Crystal & Space group & System & Theory & Remark & Result \\
\hline
rhombohedral Bi$_{2}$Te$_{3}$ & - & Na in an interstitial position (Na$_{\mathrm{i}}$) & DD-RSH-CAM + a hydrogenic model with r²SCAN's band mass & a lower state may be missing; spin-orbit coupling matters here, and is left out; this method missed its lab check & transition level above valence band (+1/0) 0.70 eV; transition level below conduction band (+1/0) 0.00 eV \\
rhombohedral Bi2Se3 & R-3m & Li on Bi's site & r²SCAN+rVV10 with HSE06 band edges + a hydrogenic model with r²SCAN's band mass & spin-orbit coupling matters here, and is left out; this method missed its lab check & transition level above valence band (0/-1) 0.00 eV; transition level below conduction band (0/-1) 0.81 eV; transition level above valence band (-1/-2) 0.01 eV; transition level below conduction band (-1/-2) 0.80 eV \\
beta-Si$_{3}$N$_{4}$ & P6$_{3}$/m, no. 176 & Ge incorporated on the Si sublattice (Ge$_{\mathrm{Si}}$) & DD-RSH-CAM & a charge may not be stable; the carriers may be the host's own & transition level above valence band (-2/-4) 6.64 eV; transition level below conduction band (-2/-4) 0.23 eV \\
Pb2ZrTiO6 & R3m & Ag on Ti's site & G0W0 from r²SCAN + r²SCAN relaxation energies & less sure for a partly filled d or f shell; a charge may not be stable; the host's gap is unsure; not converged with the cell's size; not checked against measurements & transition level above valence band (-2/-3) 1.52 eV \\
alpha-quartz SiO2 & P3221 & Ga on Si's site next to Zr on Si's site, net spin 1 μB at charge 0 and 0 μB at charge -1 & DD-r²SCAN & the pair isn't bound at some charges & transition level above valence band (0/-1) 3.46 eV; transition level below conduction band (0/-1) 7.12 eV \\
ordered Hf$_{0.5}$Zr$_{0.5}$O$_{2}$ & Pc, no. 7 & Cr incorporated on the Hf sublattice (Cr$_{\mathrm{Hf}}$), net magnetization 2 μB (q = 0), 3 μB (q = -1) & HISS & this method missed its lab check & transition level above valence band (0/-1) 1.80 eV; transition level below conduction band (0/-1) 4.69 eV \\
ordered ZnSe$_{0.25}$S$_{0.75}$ & P-43m, no. 215 & F incorporated on the S sublattice (F$_{\mathrm{S}}$), alloy with an ordered atomic arrangement & DD-RSH-CAM & this method missed its lab check & transition level above valence band (+1/-1) 2.70 eV; transition level below conduction band (+1/-1) 1.01 eV \\
ordered In$_{0.5}$Al$_{0.5}$P & P-4m2, no. 115 & W in an interstitial position (W$_{\mathrm{i}}$) & DD-RSH-CAM & a lower state may be missing; spin-orbit coupling matters here, and is left out; less sure for a partly filled d or f shell; a charge may not be stable; this method missed its lab check & transition level above valence band (+3/+2) 0.26 eV; transition level below conduction band (+3/+2) 2.12 eV \\
GaAs & - & vacancy–Ga defect pair (V$_{\mathrm{As}}$–Ga$_{\mathrm{As}}$), total magnetic moment 1 μB for q = 0 and 0 μB for q = -1, metastable configuration at q = -1 & DD-r²SCAN & - & transition level above valence band (0/-1) 0.57 eV; transition level below conduction band (0/-1) 0.78 eV \\
AlN & - & Ir incorporated on the Al sublattice (Ir$_{\mathrm{Al}}$), net magnetization 2 μB (q = 0), 3 μB (q = -1) & HISS & this method missed its lab check & transition level above valence band (0/-1) 3.56 eV; transition level below conduction band (0/-1) 3.06 eV \\
monoclinic Ga$_{2}$O$_{3}$ & - & H–N defect pair (H$_{\mathrm{i}}$–N$_{\mathrm{O}}$), O site surrounded by 3 Ga atoms averaging 1.87 Å away, m$_{tot}$(q = +2) = 0 μB, m$_{tot}$(q = +1) = 1 μB, q = +1 not in its ground-state configuration & HSE06 & one charge is never the lowest (negative U); the pair isn't bound at some charges & transition level above valence band (+2/+1) 1.38 eV; transition level below conduction band (+2/+1) 2.82 eV \\
Si$_{2}$CN$_{4}$ & Aea2, no. 41 & Ir incorporated on the C sublattice (Ir$_{\mathrm{C}}$) & DD-RSH-CAM & spin-orbit coupling matters here, and is left out; less sure for a partly filled d or f shell; the carriers may be the host's own; a charge may not be stable & transition level above valence band (+2/+1) 0.55 eV; transition level below conduction band (+2/+1) 6.91 eV; transition level above valence band (-2/-3) 6.19 eV; transition level below conduction band (-2/-3) 1.27 eV; transition level above valence band (-3/-4) 7.02 eV; transition level below conduction band (-3/-4) 0.44 eV \\
monoclinic HfO2 & P21/c & Y on Hf's site next to interstitial H, net spin 1 μB at charge -1 and 0 μB at charge -2, in a metastable form at charge -1 & HSE06 & one charge is never the lowest (negative U); the pair isn't bound at some charges & transition level above valence band (-1/-2) 2.81 eV; transition level below conduction band (-1/-2) 2.91 eV \\
single Nb atom adsorbed on a suspended 2H-MoS$_{2}$ monolayer & - & - & rev-vdW-DF2 & such values missed their lab check & transition level above valence band (+2/+1) -0.38 eV; transition level below conduction band (+2/+1) 2.10 eV; transition level relative to the vacuum level (+2/+1) -6.54 eV \\
ordered In$_{0.25}$Al$_{0.75}$As & P-43m, no. 215 & Mg in an interstitial position (Mg$_{\mathrm{i}}$), alloy with an ordered atomic arrangement & r²SCAN with HSE06 band edges & a lower state may be missing; the guest may have taken a host atom's site & transition level above valence band (+2/0) 1.66 eV; transition level below conduction band (+2/0) 0.49 eV \\
Os on Mo's site in free-standing monolayer 2H-MoTe2 & - & - & dielectric-dependent range-separated hybrid r²SCAN & a charge is only barely stable; such values missed their lab check & transition level above valence band (+2/+1) 0.11 eV; transition level below conduction band (+2/+1) 1.79 eV; transition level relative to the vacuum level (+2/+1) -5.29 eV \\